Cs2MnFeC6N6 in I4/mmm, substitutional B on the C site (B_C), 1 in 12 by HSE06 => net spin magnetisation per cell 3 Bohr magnetons, maximum site-projected spin moment 1.800 Bohr magnetons
Sn3Ge8Si3 in P1 by HSE06 => N(E) within ~0.4 eV of EF 0.027 states/eV per atom
Y5AgIn4 in P4/mmm, substitutional Cd on the In site (Cd_In) (14-fold site), 1 in 16 by LDA => N(E) within ~0.4 eV of EF 0.750 states/eV per atom
Er2Zr2O7 in C2/m by PBEsol => maximum site-projected spin moment 2.867 Bohr magnetons
GaAl4As2Sb3 (010) surface in Cm, 4.2 Å film by HSE06 => specific surface energy 0.53 J m-2
MgGa2Te4 (101) surface in I-42m, 5.4 Å film by MACE-MPA-0 (machine-learned potential) => specific surface energy 0.25 J m-2
BaCuCrS3 in P21/m by HSE06 => magnetic moment per atom 0.50 μ_B/atom
CdZn2Te3 (100) surface in Cmc21, 6.6 Å film by PBEsol => ionization potential 5.56 eV
W2Mo7Pt3 in Pm, substitutional Zr on the W site (Zr_W) (site 2 of 2), 1 in 4 by r2SCAN+SOC => N(E) within ~0.4 eV of EF 0.822 states/eV per atom
TaNbMo6 in P4/mmm, neutral Ta-on-Nb antisite defect (Ta_Nb), 32-atom cell, from the pure elements by r2SCAN+SOC => ΔEf -0.13 eV
fluorite-type AuAl2, substitutional Si on the Al site (Si_Al), 1 in 16 by r2SCAN => substitution energy 0.92 eV
Ba2YO3F in P4/nmm, (100) surface, 10.8 Å film by HSE06 => ionization potential 4.37 eV